DFT results

reaction Ir(CH2CHCHCH2)(Cp)* → Ir(Cp)* + CH2CHCHCH2* on Ir(100)
functional: harmonic transition-state theory on RPBE//rev-vdW-DF2
remark: the path may rise further; only an estimate, as no saddle converged
log10 of the reverse rate constant in s⁻¹ at 300 °C, per site at unit coverages: -35.7
base-10 logarithm of the reactive sticking coefficient at 300 °C: -20.1